## RbGa3(SeO3)2F6 [No. 186]
HSE results
electronic part of the relative permittivity (εel): 2.49
refr. index: 1.58
refractive index anisotropy (Δn): 0.059
normal-incidence reflectivity from ε∞: 0.050
electronic polarizability volume: 20.8 Å³ per formula unit

## ludwigite-type Ni2AlO2(BO3)
r2SCAN+U and HSE06 results
electronic part of the relative permittivity (εel): 3.60
ε_ionic: 4.76
refr. index: 1.90
refractive index anisotropy (Δn): 0.106
normal-incidence reflectivity from ε∞: 0.096
electronic polarizability volume: 8.88 Å³ per formula unit

## perovskite LaErO3
HSE results
electronic part of the relative permittivity (εel): 4.02
refr. index: 2.01
refractive index anisotropy (Δn): 0.052
normal-incidence reflectivity from ε∞: 0.112
electronic polarizability volume: 8.93 Å³ per formula unit

## SrGaH5 [Pnma]
HSE results
electronic part of the relative permittivity (εel): 3.60
refr. index: 1.90
refractive index anisotropy (Δn): 0.061
normal-incidence reflectivity from ε∞: 0.096
electronic polarizability volume: 9.77 Å³ per formula unit

## Pb2(BO3)Br [No. 150]
HSE results
electronic part of the relative permittivity (εel): 3.85
refr. index: 1.96
refractive index anisotropy (Δn): 0.003
normal-incidence reflectivity from ε∞: 0.106
electronic polarizability volume: 17.0 Å³ per formula unit

## calcium ruthenium oxide Ca4Ru2O9 [No. 14]
HSE results
electronic part of the relative permittivity (εel): 5.21
refr. index: 2.28
refractive index anisotropy (Δn): 0.078
normal-incidence reflectivity from ε∞: 0.153
electronic polarizability volume: 25.6 Å³ per formula unit

## La2O3 [R-3c]
HSE results
electronic part of the relative permittivity (εel): 3.92
refr. index: 1.98
refractive index anisotropy (Δn): 0.045
normal-incidence reflectivity from ε∞: 0.108
electronic polarizability volume: 10.4 Å³ per formula unit
lab value: La2O3 (P-3m1): electronic permittivity = 4 (from refractive index squared), refractive index = 1.89 (at 2000 nm)

## Zr2Pt2AlBi [I-42d]
r²SCAN results
electronic part of the relative permittivity (εel): 17.3
ε_ionic: 4.55
refr. index: 4.16
refractive index anisotropy (Δn): 0.019
normal-incidence reflectivity from ε∞: 0.375
electronic polarizability volume: 26.0 Å³ per formula unit

## Y3CuSnS7 [P63]
HSE results
electronic part of the relative permittivity (εel): 6.61
refr. index: 2.57
refractive index anisotropy (Δn): 0.008
normal-incidence reflectivity from ε∞: 0.194
electronic polarizability volume: 40.0 Å³ per formula unit

## Bi4Ru2O11 [P-1]
HSE results
electronic part of the relative permittivity (εel): 9.08
refr. index: 3.01
refractive index anisotropy (Δn): 0.110
normal-incidence reflectivity from ε∞: 0.252
electronic polarizability volume: 41.0 Å³ per formula unit

## half-Heusler ZrPtSn
HSE results
electronic part of the relative permittivity (εel): 14.7
refr. index: 3.84
refractive index anisotropy (Δn): 0.000
normal-incidence reflectivity from ε∞: 0.344
electronic polarizability volume: 12.7 Å³ per formula unit

## cadmium beryllium oxide CdBeO2 [No. 33]
HSE results
electronic part of the relative permittivity (εel): 3.86
refr. index: 1.96
refractive index anisotropy (Δn): 0.052
normal-incidence reflectivity from ε∞: 0.106
electronic polarizability volume: 4.89 Å³ per formula unit

## Zn3Al2Te6 [R3]
r2SCAN and r2SCAN+rVV10 results
electronic part of the relative permittivity (εel): 7.38
ε_ionic: 2.50
refr. index: 2.72
refractive index anisotropy (Δn): 0.042
normal-incidence reflectivity from ε∞: 0.213
electronic polarizability volume: 53.2 Å³ per formula unit

## Ba4GeP4 [No. 218]
HSE results
electronic part of the relative permittivity (εel): 7.44
refr. index: 2.73
refractive index anisotropy (Δn): 0.000
normal-incidence reflectivity from ε∞: 0.215
electronic polarizability volume: 45.7 Å³ per formula unit

## selenium dioxide [No. 92]
HSE results
electronic part of the relative permittivity (εel): 4.25
refr. index: 2.06
refractive index anisotropy (Δn): 0.102
normal-incidence reflectivity from ε∞: 0.120
electronic polarizability volume: 5.47 Å³ per formula unit
lab value: SeO2 (P42/mbc): refractive index = 1.76 (at 589 nm), size of the birefringence = 0.03 (at 589 nm)

## Ba2Ho(BO3)2Cl [No. 11]
r²SCAN results
electronic part of the relative permittivity (εel): 3.12
ε_ionic: 7.95
refr. index: 1.77
refractive index anisotropy (Δn): 0.088
normal-incidence reflectivity from ε∞: 0.077
electronic polarizability volume: 18.8 Å³ per formula unit

## spinel cadmium chromium selenide [No. 227]
HSE results
electronic part of the relative permittivity (εel): 8.77
refr. index: 2.96
refractive index anisotropy (Δn): 0.000
normal-incidence reflectivity from ε∞: 0.245
electronic polarizability volume: 27.2 Å³ per formula unit
lab value: electronic permittivity = 9 (spinel, 300 K), refractive index = 3.02 (spinel, 298 K)

## CuAlSeS [No. 9]
HSE results
electronic part of the relative permittivity (εel): 5.92
refr. index: 2.43
refractive index anisotropy (Δn): 0.031
normal-incidence reflectivity from ε∞: 0.174
electronic polarizability volume: 11.8 Å³ per formula unit

## Ag5(PO4)Se [No. 129]
HSE results
electronic part of the relative permittivity (εel): 5.47
refr. index: 2.34
refractive index anisotropy (Δn): 0.159
normal-incidence reflectivity from ε∞: 0.161
electronic polarizability volume: 24.6 Å³ per formula unit

## iron vanadium oxide FeV2O4 [No. 88]
HSE results
electronic part of the relative permittivity (εel): 5.01
refr. index: 2.24
refractive index anisotropy (Δn): 0.001
normal-incidence reflectivity from ε∞: 0.146
electronic polarizability volume: 10.4 Å³ per formula unit

## Na3Sc2(BO3)3 [No. 167]
r²SCAN results
remark: has imaginary modes
electronic part of the relative permittivity (εel): 2.78
refr. index: 1.67
refractive index anisotropy (Δn): 0.039
normal-incidence reflectivity from ε∞: 0.063
electronic polarizability volume: 18.9 Å³ per formula unit
highest polar longitudinal optical phonon frequency: 1422 cm⁻¹

## strontium orthoborate [No. 167]
r²SCAN results
electronic part of the relative permittivity (εel): 2.94
ε_ionic: 6.58
refr. index: 1.71
refractive index anisotropy (Δn): 0.117
normal-incidence reflectivity from ε∞: 0.069
electronic polarizability volume: 13.9 Å³ per formula unit

## thortveitite-type Sc2Ge2O7 [C2/m]
HSE results
electronic part of the relative permittivity (εel): 3.36
refr. index: 1.83
refractive index anisotropy (Δn): 0.042
normal-incidence reflectivity from ε∞: 0.087
electronic polarizability volume: 14.4 Å³ per formula unit
lab value: refractive index = 1.847

## galena (PbS) [Fm-3m]
r2SCAN and r2SCAN+rVV10 results
electronic part of the relative permittivity (εel): 14.4
ε_ionic: 179
refr. index: 3.79
refractive index anisotropy (Δn): 0.000
normal-incidence reflectivity from ε∞: 0.339
electronic polarizability volume: 10.2 Å³ per formula unit
lab value: electronic permittivity = 18.4 (NaCl type, 77 K), refractive index = 4.1